DFT results

crystal, space group, functional, enthalpy of mixing ΔH_mix from the Cm end members Sn2Sb2Se5 and Sn2Sb2Te5 [meV per atom]
Sn2Sb2Te4Se, Cm, PBEsol+D3(BJ), 14.56